Calculations on dicarbonyl(cyclopentadienyl)(ethyl)ruthenium adsorbed on a full inhibitor layer of bis(dimethylamino)dimethylsilane (bound by SiMe2(NMe2)2 + H* → SiC4H12N* + C2H7N; 0.7 per nm²) on methyl-terminated amorphous SiO₂ with residual OH (2.8 Si-CH₃ and 1.4 OH per nm²), a model of SiOCH (1.45 nm² supercell) with r²SCAN+rVV10 (remark: not checked against measurements; one patch of a glass that a learned potential made; the slab may have a lower form) yield a molecular adsorption energy (negative if bound) of -0.66 eV.